First-principles data

## W₃Ti₂SiC₆ [P6̄2m, no. 189]
rSCAN results
remark: doubtful: it includes the strain energy of another functional's geometry
alloy formation enthalpy from the P3m1 parent compounds WSiC₂ and WTiC₂: 50.98 meV per atom

## hafnium(IV) sulfide [P6₃mc, no. 186], neutral S interstitial (Sᵢ), 24-atom cell
PBE+D3(BJ) results
largest displacement of a host atom: 1.080 Å

## YScN2 [P4/mmm], (110) surface, 14.2 Å film
WC results
ionization potential (IP): 3.00 eV

## BaReO₃ [Pm3̄m, no. 221], substitutional Nb on the Re site (Nb_Re), 12.5% Nb
WC results
DOS within ~0.4 eV of E_F: 0.503 states/eV per atom